DFT results

formula	symmetry	system	theory	remark	result
Zr2TaNbN4	Pmm2	Ti substituting for Nb, 1 in 4	DFT (r2SCAN)	-	density of states within about 0.4 eV of the Fermi energy 0.348 states/eV per atom
AgSbI4	P3m1	-	LAK	doubtful: the average over energy may be far from the value at the Fermi level itself, and can even change the other way	density of states within about 0.4 eV of the Fermi energy 0.386 states/eV per atom
SnSi5C3Ge3	Cm	P_Ge (site 2 of 3), with 16.7% phosphorus	rSCAN	-	density of states within about 0.4 eV of the Fermi energy 0.147 states/eV per atom
Y-Ta-W compound YTaW4	F-43m	neutral Va_Y, supercell size: 24 atoms	DFT (PBEsol)	-	density of states within about 0.4 eV of the Fermi energy 0.684 states/eV per atom
α-SnO	P4/nmm	Cu substituting for Sn, under -0.75% of biaxial strain in the (001) plane, 1 in 16	PBE+D3(BJ)	-	density of states within about 0.4 eV of the Fermi energy 0.110 states/eV per atom; degree of spin polarisation around E_F -38.78 %; net spin magnetisation per cell 0.803 μ_B; largest local magnetic moment (spin contribution) 0.472 μ_B
W-Ni compound W4Ni3	Fmm2	-	vdW-DF-cx	-	density of states within about 0.4 eV of the Fermi energy 0.835 states/eV per atom
Li2Ga2AlGe (lithium gallium aluminum germanide)	P1	-	DFT (PBEsol)	-	density of states within about 0.4 eV of the Fermi energy 0.260 states/eV per atom
Ga3PAsSb	P3m1	-	PW91	-	density of states within about 0.4 eV of the Fermi energy 0.044 states/eV per atom
Si3P4	I-43d	neutral P-on-Si antisite, 28-atom cell	DFT (PBEsol)	-	density of states within about 0.4 eV of the Fermi energy 0.252 states/eV per atom
LiTi3S6 (lithium titanium sulfide)	P-3m1	-	AM05	-	density of states within about 0.4 eV of the Fermi energy 0.348 states/eV per atom
Nb-Ru-Al compound NbRu2Al	P4/mmm	-	DFT (PBE)	-	density of states within about 0.4 eV of the Fermi energy 0.328 states/eV per atom
W4FeCoB4 (tungsten iron cobalt boride)	C2/m	-	DFT-LDA	-	density of states within about 0.4 eV of the Fermi energy 0.526 states/eV per atom
TaNb4VN6	Amm2	-	r²SCAN+rVV10	-	density of states within about 0.4 eV of the Fermi energy 0.204 states/eV per atom
Si2CGe	P3m1	P substituting for Ge (site 2 of 3), 1 in 9	DFT (PBEsol)	-	density of states within about 0.4 eV of the Fermi energy 0.205 states/eV per atom
Co-Ag-Cu compound CoAgCu	P3m1	-	optB86b-vdW	not the ground state	density of states within about 0.4 eV of the Fermi energy 0.864 states/eV per atom; degree of spin polarisation around E_F -62.97 %; largest local magnetic moment (spin contribution) 1.606 μ_B
hexagonal ReB2	-	-	optB88-vdW	-	density of states within about 0.4 eV of the Fermi energy 0.227 states/eV per atom
PdSi (palladium silicide)	P2_13	Sn_Si, 1/16 substitution	DFT (r2SCAN)	-	density of states within about 0.4 eV of the Fermi energy 0.355 states/eV per atom
NbHfCN	R3m	neutral C_N, supercell size: 28 atoms	DFT (PBEsol)	-	density of states within about 0.4 eV of the Fermi energy 0.303 states/eV per atom
Hf2Pd	I4/mmm	-	DFT (r2SCAN)	doubtful	density of states within about 0.4 eV of the Fermi energy 0.624 states/eV per atom
ZrHfCN	P3m1	Ti_Hf, 1/9 substitution	DFT (r2SCAN)	-	density of states within about 0.4 eV of the Fermi energy 0.294 states/eV per atom
orthorhombic WTe2	-	-	DFT (PBE)	-	density of states within about 0.4 eV of the Fermi energy 0.292 states/eV per atom
face-centered cubic Ru	-	Fe_Ru, 1/27 substitution	DFT (r2SCAN)	-	density of states within about 0.4 eV of the Fermi energy 0.989 states/eV per atom; degree of spin polarisation around E_F -1.76 %; net spin magnetisation per cell 1.871 μ_B; largest local magnetic moment (spin contribution) 2.797 μ_B
Pd4GeSi	P-6	Zn substituting for Ge (site 3 of 3), 1 in 6	DFT (PBEsol)	-	density of states within about 0.4 eV of the Fermi energy 0.288 states/eV per atom
CoPt2NiSi2	R3m	Zn substituting for Si (next to 1 Co, 3 Ni and 3 Pt), 12.5% Zn	DFT (PBEsol)	-	density of states within about 0.4 eV of the Fermi energy 0.598 states/eV per atom